First-principles data

Ca2ZrHfO6 in P4/mmm / GGA-PBE / cell volume per atom 14.0 Å³ per atom
La2NiTiO6 in Fm-3m / CHGNet 0.3.0 (machine-learned potential) (remark: not the ground state) / cell volume per atom 12.2 Å³ per atom
KAl₂Ga in F-43m, cubic / PET-MAD-S 1.6 (machine-learned potential) (remark: without LO-TO splitting) / highest-frequency Γ mode without LO–TO splitting 233 1/cm
willemite-II trisilicon tetranitride, biaxially strained by -1.5% in the (111) plane, cell otherwise fixed / GGA-PBE / E_strain 9.347 meV/atom / half-trace of the in-plane stress tensor (compression negative) -10.25 GPa